Computed values

Formula  Symmetry  Case  Theory  Remark  Defect formation energy with E<sub>F</sub> halfway between the VBM and CBM [eV]
Zr<sub>3</sub>GeO<sub>8</sub>  No. 121  germanium-site aluminum (Al<sub>Ge</sub>), in the growth that favours it most  r2SCAN with HSE06 band edges  -  0.22
Sr<sub>2</sub>MgWO<sub>6</sub>  No. 87  tungsten-site niobium (Nb<sub>W</sub>), in the growth that favours it most  r2SCAN with HSE06 band edges  -  0.00
Nd2Ti2O5S2  I4/mmm  Nb on Ti's site, in the growth that favours it most  r2SCAN with HSE06 band edges  further charges may be stable  -0.50
chalcopyrite CdGeP<sub>2</sub>  -  germanium-site manganese (Mn<sub>Ge</sub>), in the growth that favours it most  r2SCAN with HSE06 band edges  -  1.11
monoclinic ZrO<sub>2</sub>  No. 14  interstitial tantalum (Ta<sub>i</sub>), in the growth that favours it most  r2SCAN with HSE06 band edges  further charges may be stable  1.16
Si2(CN2)N2  Aea2  Co on C's site, in equilibrium with the phases into which the crystal would decompose  r2SCAN with HSE06 band edges  -  4.41
BaZn<sub>2</sub>(PO<sub>4</sub>)<sub>2</sub>  No. 14  zinc-site aluminum (Al<sub>Zn</sub>), site 4e at 0.09 0.68 0.06, in the growth that favours it most  r2SCAN with HSE06 band edges  -  -0.46
Y<sub>3</sub>BiO<sub>7</sub>  No. 2  bismuth antisite on the yttrium site (Bi<sub>Y</sub>), site 2i at 0.46 0.99 0.25, in equilibrium with the phases into which the crystal would decompose  r2SCAN with HSE06 band edges  further charges may be stable  0.25